Computed values

Au/InAlP2(001) stack | r²SCAN with HSE06 band edges (remark: this method failed a lab check: a barrier's change between two contacts on one III–V crystal; this method failed a lab check: a barrier's change between two nitrides or other such compounds on Si or Ge) | electron barrier 1.25 eV | hole barrier 0.984 eV